Formula, Symmetry, System, Functional, Result
GaZnAsS, "R3m, no. 160", (11-20) surface plane, "HSE06, as a correction to r²SCAN+rVV10", E_vac − E_VBM (HSE06) 5.51 eV; HSE06 electron affinity 3.47 eV
SnAg5Mg2, "Pbam, no. 55", carbon interstitial defect, r²SCAN, interstitial carbon binding energy -2.93 eV; volume occupied by a single inserted C atom 9.7 Å^3; M_tot(host cell + one C atom) − M_tot(host cell) 0.00 μB